Simulation summary

[DD-PBE0 on HSE06 geometries] hexagonal La2O3 (P-3m1), Al on La's site next to interstitial H, charge 0, spin 1/2, about C1 symmetry, nucleus: La with 7 O at 2.33 to 2.75 Å, 3.86 Å from the atom with the most spin (remark: this charge is never the stable one; the cell is far too small for this state): net spin within the atom's Voronoi cell = 0.005 electrons
[r2SCAN on HSE06 geometries] rutile SnO₂, Tc(Sn), charge +2, spin 1/2, about D2h symmetry, nucleus: Tc with 6 O at 1.89 to 1.93 Å, part of the defect and with the most spin: net spin within the atom's Voronoi cell = 0.821 electrons
[r2SCAN on HSE06 geometries] monoclinic HfO₂, nearest-neighbor Sn(Hf)–Y(Hf) pair, charge 0, spin 1/2, about C1 symmetry, nucleus: Hf with 7 O at 2.00 to 2.32 Å, 2.16 Å from the atom with the most spin: net spin within the atom's Voronoi cell = -0.013 electrons
[DD-PBE0 on HSE06 geometries] Si₂N₂O (Cmc2₁), Mn(Si), charge 0, spin 3/2, about C1 symmetry, nucleus: Si with 1 O at 1.62 Å and 3 N at 1.72 to 1.73 Å, 2.97 Å from the atom with the most spin: net spin within the atom's Voronoi cell = 0.006 electrons
[r2SCAN on HSE06 geometries] diamond cubic Si, Clᵢ, charge 0, spin 1/2, about C2 symmetry, nucleus: Si with 1 Cl at 2.17 Å and 3 Si at 2.31 to 2.37 Å, with the most spin, mean of 2 alike (remark: the cell is far too small for this state; sensitive to the k-mesh): net spin within the atom's Voronoi cell = 0.070 electrons
[r2SCAN on HSE06 geometries] 3C-SiC (F4̄3m), W(Si), 3C polytype, charge +1, spin 1/2, about D2d symmetry, nucleus: C with 4 Si at 1.88 to 1.89 Å, 3.63 Å from the atom with the most spin, mean of 4 alike: net spin within the atom's Voronoi cell = 0.000 electrons
[PBEsol on HSE06 geometries] zinc-blende SiGe, Ag(Si), an ordered alloy, charge -1, spin 1, about C3v symmetry, nucleus: Ge with 3 Si at 2.36 to 2.37 Å and 1 Ag at 2.44 Å, 2.44 Å from the atom with the most spin (remark: the ground state is unsure): net spin within the atom's Voronoi cell = 0.018 electrons
[r2SCAN on HSE06 geometries] HfZrO₄ (Pc), W(Hf), polar orthorhombic phase, Hf and Zr in alternate (001) planes, charge 0, spin 1, about C1 symmetry, nucleus: Hf with 7 O at 2.05 to 2.25 Å, 3.53 Å from the atom with the most spin: net spin within the atom's Voronoi cell = 0.003 electrons
[r2SCAN on HSE06 geometries] beta-Ga₂O₃, nearest-neighbor Sn(Ga)–Vac(Ga) pair, charge 0, spin 1, on the Ga site with 4 O at a mean 1.84 Å and the Ga site with 4 O at a mean 1.84 Å, about C2h symmetry, nucleus: Sn with 6 O at 2.03 to 2.06 Å, part of the defect, 3.68 Å from the atom with the most spin: net spin within the atom's Voronoi cell = -0.001 electrons
[PBEsol on HSE06 geometries] zinc-blende GaP (F4̄3m), nearest-neighbor O(P)–Hᵢ pair, charge +1, spin 1/2, about Cs symmetry, nucleus: P with 4 Ga at 2.33 to 2.36 Å, 2.33 Å from the atom with the most spin, mean of 2 alike (remark: this charge is never the stable one): net spin within the atom's Voronoi cell = 0.049 electrons
[DD-PBE0 on HSE06 geometries] HfSiO4 (I41/amd), Ti on Hf's site next to a vacancy of O, charge -2, spin 1, about Cs symmetry, nucleus: Hf with 7 O at 2.07 to 2.27 Å, 3.28 Å from the atom with the most spin: net spin within the atom's Voronoi cell = 0.066 electrons
[HSE06] BN (F-43m), C on N's site next to a vacancy of B, charge 0, spin 1, about C3v symmetry, nucleus: B with 4 N at 1.53 to 1.58 Å, 1.53 Å from the atom with the most spin, mean of 6 alike: net spin within the atom's Voronoi cell = -0.004 electrons, site-projected net spin of s character (PAW sphere) = -0.003 electrons, site-projected net spin of p character (PAW sphere) = -0.009 electrons
[DD-PBE0 on HSE06 geometries] zinc-blende InP, nearest-neighbor N(P)–Vac(In) pair, charge -2, spin 1/2, about Cs symmetry, nucleus: In with 4 P at 2.55 to 2.58 Å, 2.55 Å from the atom with the most spin: net spin within the atom's Voronoi cell = 0.003 electrons
[DD-PBE0 on HSE06 geometries] rutile (TiO₂), nearest-neighbor Ga(Ti)–Hᵢ pair, charge -1, spin 1/2, about C1 symmetry, nucleus: Ti with 6 O at 1.86 to 2.05 Å, 2.88 Å from the atom with the most spin: net spin within the atom's Voronoi cell = 0.098 electrons
[HSE06] alpha-quartz SiO2 (P3221), Sn on Si's site next to interstitial Li, charge 0, spin 1/2, about C1 symmetry, nucleus: Si with 4 O at 1.59 to 1.62 Å, 3.22 Å from the atom with the most spin: net spin within the atom's Voronoi cell = 0.004 electrons, site-projected net spin of s character (PAW sphere) = 0.001 electrons, site-projected net spin of p character (PAW sphere) = 0.001 electrons, integrated d spin density inside the atomic PAW sphere = 0.002 electrons
[PBEsol on HSE06 geometries] zinc-blende GaAs (F4̄3m), Pt(Ga), charge 0, spin 3/2, about Td symmetry, nucleus: Ga with 4 As at 2.45 to 2.46 Å, 8.01 Å from the atom with the most spin, mean of 12 alike (remark: the ground state is unsure): net spin within the atom's Voronoi cell = 0.008 electrons
[PBEsol on HSE06 geometries] wurtzite AlN (P6₃mc), nearest-neighbor Si(Al)–Y(Al) pair, charge 0, spin 1/2, about C1 symmetry, nucleus: Si with 4 N at 1.76 to 1.87 Å, part of the defect and with the most spin: net spin within the atom's Voronoi cell = 0.198 electrons
[r2SCAN on HSE06 geometries] theta-Al₂O₃ (C2/m), nearest-neighbor Hf(Al)–Mg(Al) pair, charge -1, spin 1/2, on the Al site with 6 O at a mean 1.93 Å and the Al site with 6 O at a mean 1.93 Å, about C1 symmetry, nucleus: Al with 6 O at 1.82 to 1.94 Å, 3.04 Å from the atom with the most spin: net spin within the atom's Voronoi cell = 0.011 electrons
[DD-PBE0 on HSE06 geometries] monoclinic ZrO₂ (P2₁/c), nearest-neighbor Ga(Zr)–Vac(O) pair, charge 0, spin 1/2, on the O site with 3 Zr at a mean 2.09 Å, about C1 symmetry, nucleus: Zr with 7 O at 2.06 to 2.29 Å, 3.4 Å from the atom with the most spin (remark: this charge is never the stable one): net spin within the atom's Voronoi cell = 0.007 electrons